InAsO4 in Cmcm, on the lattice of InVO4 by HSE06 → calculated E_gap 3.33 eV
tetragonal BaMgGa in P4/nmm by HISS → calculated E_gap 0.00 eV